Calculated properties

formula, space group, case, theory, remark, ¹²⁵Te isotropic hyperfine coupling constant A_iso [MHz], anisotropic ¹²⁵Te hyperfine constant b (A∥ = a + 2b) [MHz]
AsGa, -, "vacancy-tellurium pair (v_{Ga}–Te_{As}), charge -1, spin 1/2, about Cs symmetry, nucleus: Te with 3 Ga at 2.63 to 2.65 Å, part of the defect, 3.71 Å from the atom with the most spin", r2SCAN on HSE06 geometries, "sensitive to the k-mesh; rough, as it's sensitive to the k-mesh; the isotropic part lacks core polarization; in a test radical the isotropic part was over 25% off the all-electron value", -15.2, -8.31
alpha-quartz SiO2, P3221, "Te on O's site, charge +1, spin 1/2, about C1 symmetry, nucleus: Te with 2 Si at 2.45 to 2.47 Å, part of the defect and with the most spin", HSE06, the isotropic part lacks core polarization; in a test radical the isotropic part was over 25% off the all-electron value, 433, -1041